DFT results

* H2O(ads) on bare α-phase Al2O3(0001), adsorbed as the whole molecule, 0.73 per square nanometre: r²SCAN+rVV10 adsorption energy (negative if bound) -1.43 eV
* gaseous InO2, name: indium dioxide: ωB97M-V//ωB97X-D3(BJ) (remark: not checked against measurements; a ground state's spin is unsure; spin-contaminated) adiabatic ionization energy 9.45 eV
* InGaZnO4 in the amorphous state, reaction In-O + H2O → In-OH + H-O of one molecule with one In-O bond, at one 2.13 Å bond picked for a low transition state, with the attacked In bonded to 5 O, and the leaving O to 1 Ga and 2 In at angles of 94° and 120° to the bond, at the transition state: r²SCAN+rVV10 (remark: a learned potential made the glass; the attacked bond doesn't fully break) imaginary wavenumber with the rest of the glass held still 345 cm-1, distance from the attacked In to the leaving O 2.40 Å, distance from the attacked In to the molecule's O 2.22 Å, distance from the molecule's O to the transferred H 1.26 Å, distance from the leaving O to the transferred H 1.13 Å
* the reaction CH2CCH2* + O* → CH2CCH* + OH* on Mo(111): harmonic transition-state theory on r²SCAN+rVV10//rev-vdW-DF2 (remark: the same calculation in rev-vdW-DF2 missed its lab check on barriers) log10 of the forward rate constant in s⁻¹ (200 °C, per site at unit coverages) 2.6, log10 of the forward rate constant in s⁻¹ (300 °C, per site at unit coverages) 4.4, log10 of the forward rate constant in s⁻¹ (400 °C, per site at unit coverages) 5.7, log10 of the backward rate constant in s⁻¹ (300 °C, per site at unit coverages) 1.8
* ferroelectric orthorhombic O2Zr, Re-on-Zr substitution (ReZr): DFT (r2SCAN) (remark: the spin is unsure) unpaired electrons (charge -3) 0.0, local moment on the Re atom (charge +2, in its PAW sphere) 0.79 μB, local moment on the Re atom (charge +1, in its PAW sphere) 1.61 μB, local moment on the Re atom (charge 0, in its PAW sphere) 2.46 μB, local moment on the Re atom (charge -1, in its PAW sphere) 1.77 μB, local moment on the Re atom (charge -2, in its PAW sphere) 0.94 μB
* C4H6NO4⁻ in aqueous solution, singlet, protonated at amine N; ligand, in any protonation state: iminodiacetate: B3LYP-D4/C-PCM with 12 explicit outer waters mean number of hydrogen bonds donated to the outer waters 1.7, mean number of hydrogen bonds accepted from the outer waters 7.7
* one Li atom on free-standing graphene with a divacancy whose 4 rim atoms each carry one H: HSE06+rVV10 on r²SCAN+rVV10 geometries (remark: the same calculation in r2SCAN+rVV10 missed its lab check) binding energy (at its deepest site, against the free atom, positive if bound) 1.45 eV, energy relative to the free atom (at the transition state for passing through) -0.72 eV, energy relative to an adatom on the pristine sheet (at its deepest site) -0.13 eV, energy relative to an adatom on the pristine sheet (at the transition state for passing through) 0.60 eV
* Ta at the coincidence interface of Ir(111) with Ti-terminated TiN(111), one solute atom per 1.02 nm², matched at 16:13 surface cells, rotated by 13.9°, TiN strained by 0.8% and 0.8%: DFT (r2SCAN) (remark: this method missed its lab check; an idealized interface, with no sites tried inside the TiN; the conductor would break within itself first) Rice-Wang change in the work of separation per solute atom (negative if embrittling) (solute on the Ir fracture surface) -0.48 eV, change in the work of separation per area (solute on the Ir fracture surface) -0.08 J/m²